Simulation summary

Task: estimate the r²SCAN result for hexagonal WSi2 in P6222.
Answer: formation energy -0.2 eV/atom
In experiments on WSi2 (C11 tetragonal, I4/mmm), the formation enthalpy is -22 kcal/mol.